Simulation summary

When tetragonal Au-Ag-Cu compound Au₃AgCu₂ [P4/mmm, tetragonal] (on the lattice of Pd3AgCu2) is calculated with LDA, the density of states within about 0.2 eV of the Fermi energy is 0.252 states/eV per atom.

We ran PBEsol on rhombohedral HgMn₄S₂Te₃ [R3m, rhombohedral] (on the lattice of HgZn4S2Te3) and found that its density of states within about 0.2 eV of the Fermi energy is 0.629 states/eV per atom, its spin polarization around the Fermi energy is -32.90 % and its largest single-site spin moment (m_max) is 4.189 Bohr magnetons.

We ran LDA on cubic Ca-Ag-In compound Ca₂AgIn [Fm3̄m, cubic] and found that its density of states within about 0.2 eV of the Fermi energy is 0.672 states/eV per atom and its average vF is 6.374 10⁵ m/s.

We ran PBEsol+SOC on cubic Sm-Co-Sn compound Sm₃CoSn [Pm3̄m, cubic] (remark: doubtful) and found that its density of states within about 0.2 eV of the Fermi energy is 5.351 states/eV per atom, its largest single-site spin moment (m_max) is 5.428 Bohr magnetons and its max. abs. orbital moment on a single atom is 1.794 Bohr magnetons.

We ran BEEF-vdW on trigonal Hg-Au-Zn-Ga compound HgAu₂ZnGa [P3m1, trigonal] and found that its density of states within about 0.2 eV of the Fermi energy is 0.349 states/eV per atom.

When tetragonal Cu-Au-Sn compound CuAuSn [I4/mmm, tetragonal] (+4.5% uniaxial strain along [110]) is calculated with MS0, the density of states within about 0.2 eV of the Fermi energy is 0.288 states/eV per atom and the uniaxial stress (tension positive) is 2.941 GPa.

When tetragonal Ni-Cu-In compound Ni₂CuIn [P4/mmm, tetragonal] (on the lattice of Pd2CuIn) is calculated with HSE12s, the density of states within about 0.2 eV of the Fermi energy is 0.247 states/eV per atom, the spin polarization around the Fermi energy is -8.09 % and the largest single-site spin moment (m_max) is 1.016 Bohr magnetons.

We ran PBEsol on hexagonal ZrPdSi (zirconium palladium silicide) [P6̄2m, hexagonal] and found that its density of states within about 0.2 eV of the Fermi energy is 0.436 states/eV per atom, its isotropic shear modulus μ (Hill approximation) is 82.40 GPa, its Hill Young's modulus EH is 213.6 GPa, its elastic modulus C11 is 263.8 GPa, its elastic modulus C12 is 120.5 GPa and its elastic modulus C13 is 137.5 GPa.

When hexagonal W₃NbC₄ (tungsten niobium carbide) [P6̄m2, hexagonal] is calculated with mBEEF, the density of states within about 0.2 eV of the Fermi energy is 0.304 states/eV per atom.

We ran LDA on CuGaZn [P4/nmm] and found that its density of states within about 0.2 eV of the Fermi energy is 0.308 states/eV per atom.

We ran r2SCAN+SOC on tetragonal Nb-Pd-Al compound NbPd₂Al [P4/mmm, tetragonal] and found that its density of states within about 0.2 eV of the Fermi energy is 0.572 states/eV per atom and its average vF is 4.862 10⁵ m/s.

When cubic Pd-Li-In compound PdLiIn₂ [Fm3̄m, cubic] is calculated with HSE06, the density of states within about 0.2 eV of the Fermi energy is 0.211 states/eV per atom and the average vF is 12.87 10⁵ m/s.

When tetragonal TiVSi (titanium vanadium silicide) [P4/nmm, tetragonal] (+2% uniaxial strain along [100]) is calculated with PBEsol, the density of states within about 0.2 eV of the Fermi energy is 0.520 states/eV per atom, the strain energy per atom is -0.442 meV per atom and the uniaxial stress (tension positive) is -0.625 GPa.

When tetragonal Y-Ag-Ga compound Y₂AgGa [P4/mmm, tetragonal] (on the lattice of Y2CuGa) is calculated with v2-sregTM, the density of states within about 0.2 eV of the Fermi energy is 0.664 states/eV per atom and the average vF is 3.529 10⁵ m/s.

We ran r²SCAN on η-Hf₃N₂ [R3̄m, rhombohedral] (at 4.5 GPa) and found that its density of states within about 0.2 eV of the Fermi energy is 0.253 states/eV per atom.

We ran HISS on hexagonal Sc₄SnN₂Se [P6̄m2, hexagonal] and found that its density of states within about 0.2 eV of the Fermi energy is 0.284 states/eV per atom.

We ran TM on tetragonal Rh₂LiSi₂ (rhodium lithium silicide) [P4/mbm, tetragonal] and found that its density of states within about 0.2 eV of the Fermi energy is 0.233 states/eV per atom.

When tetragonal GaGe₂Sb [I4̄2d, tetragonal] is calculated with LDA, the density of states within about 0.2 eV of the Fermi energy is 0.026 states/eV per atom.

We ran HSE06 on TiZn2Si [P4/mmm] and found that its density of states within about 0.2 eV of the Fermi energy is 0.211 states/eV per atom, its average vF is 8.305 10⁵ m/s, its isotropic shear modulus μ (Hill approximation) is 81.55 GPa, its Hill Young's modulus EH is 200.6 GPa, its elastic modulus C11 is 238.4 GPa and its elastic modulus C12 is 77.87 GPa.

When NiAs-type SnCu (-1% biaxial strain in the (0001) plane) is calculated with PBEsol, the density of states within about 0.2 eV of the Fermi energy is 0.326 states/eV per atom, the average vF is 11.52 10⁵ m/s, the strain energy per atom is 2.090 meV per atom and the average in-plane normal stress (+ tensile, − compressive) is -1.792 GPa.

When NbAl [Fd-3m] (on the lattice of WAl) is calculated with PBEsol, the density of states within about 0.2 eV of the Fermi energy is 0.789 states/eV per atom, the orientationally averaged unscreened plasma frequency is 5.469 eV and the direction-averaged resistivity scaling figure of merit (ρ0λ) is 8.616 10⁻¹⁶ Ω m².

We ran HISS on cubic Ni₃PdC (nickel palladium carbide) [Pm3̄m, cubic] and found that its density of states within about 0.2 eV of the Fermi energy is 0.373 states/eV per atom.

We ran r2SCAN+rVV10 on hexagonal ScHfC₂ (scandium hafnium carbide) [P6₃/mmc, hexagonal] and found that its density of states within about 0.2 eV of the Fermi energy is 0.457 states/eV per atom.

When tetragonal Ag-Cu-Al compound AgCuAl₂ [I4/mmm, tetragonal] is calculated with LDA, the density of states within about 0.2 eV of the Fermi energy is 0.378 states/eV per atom and the average vF is 9.074 10⁵ m/s.

We ran HSE06 on rock-salt ZrN [Fm-3m] and found that its density of states within about 0.2 eV of the Fermi energy is 0.288 states/eV per atom and its average vF is 11.72 10⁵ m/s.

When trigonal YSc₃C₂Te₂ [P3m1, trigonal] is calculated with SCAN+rVV10, the density of states within about 0.2 eV of the Fermi energy is 0.264 states/eV per atom.

We ran r²SCAN on Sc2TiGa [P4/mmm] and found that its density of states within about 0.2 eV of the Fermi energy is 0.923 states/eV per atom, its average vF is 3.098 10⁵ m/s, its orientationally averaged unscreened plasma frequency is 3.813 eV, its Drude plasma frequency for light polarized in the basal plane is 4.305 eV, its ωp ∥ c is 2.558 eV and its direction-averaged resistivity scaling figure of merit (ρ0λ) is 12.00 10⁻¹⁶ Ω m².

We ran AM05 on Ti2RhC [P63/mmc] (on the lattice of V2RhC) and found that its density of states within about 0.2 eV of the Fermi energy is 0.461 states/eV per atom.

We ran LAK on trigonal Sr-Ca-Au-Ga compound SrCaAu₂Ga₂ [P3̄m1, trigonal] (-1.5% uniaxial strain along [1-100]) and found that its density of states within about 0.2 eV of the Fermi energy is 0.493 states/eV per atom.

We ran HSE06 on Ca3AuAl3Si2 [P-62m] (on the lattice of Ca3NiAl3Si2) and found that its density of states within about 0.2 eV of the Fermi energy is 0.120 states/eV per atom.

When tetragonal Ti-Ta-Sn compound Ti₂TaSn [P4/mmm, tetragonal] is calculated with LDA, the density of states within about 0.2 eV of the Fermi energy is 0.735 states/eV per atom and the average vF is 3.462 10⁵ m/s.

When trigonal In₃NAs₂ [P3m1, trigonal] is calculated with mBEEF, the density of states within about 0.2 eV of the Fermi energy is 0.101 states/eV per atom.